Simulation summary

crystal & space group & case & functional & remark & lattice thermal conductivity (T = 300 K, boundary mean free path Λ_b = 20 nm) [W/(m K)] & lattice thermal conductivity (T = 300 K, boundary mean free path Λ_b = 100 nm) [W/(m K)] & lattice thermal conductivity (T = 300 K, boundary mean free path Λ_b = 1000 nm) [W/(m K)] \\
\hline
3C-SiC & F4̄3m & Pt substitutional on C, defect charge +1, spin moment 1 μ_B, 1×10²⁰ defects per cm³, phonon-electron scattering not included & PBEsol (partly with r²SCAN force constants) + T-matrix and Boltzmann transport & the same calculation in r2SCAN missed its lab check on dopants that give free carriers; the defect's scattering is probably a little low; leaves out scattering by the defect's spin or reorientation; from a small supercell, whose images affect the defect strongly; rough, as it relaxed to another structure than r2SCAN's; that move may be an artifact of one k-point; rough, as its distortion may be an artifact of one k-point & 28.2 & 60.3 & 94.8 \\